crystal	system	theory	remark	result
sapphire (alumina)	W in an interstitial position	r2SCAN	-	Bader charge of the W atom (defect charge +6) 3.12 e; Bader charge of the W atom (defect charge +2) 1.11 e; Bader charge of the W atom (defect charge +1) 0.52 e; Bader charge of the W atom (defect charge 0) -0.07 e; Bader charge of the W atom (defect charge -2) -1.29 e
germanium (Ge)	substitutional W impurity	r2SCAN	this charge state isn't settled	Bader charge of the W atom (defect charge -1) 0.47 e
greenockite (cadmium sulfide)	W substituting for Cd	r2SCAN+rVV10	-	Bader charge of the W atom (defect charge +3) 1.79 e; Bader charge of the W atom (defect charge +2) 1.64 e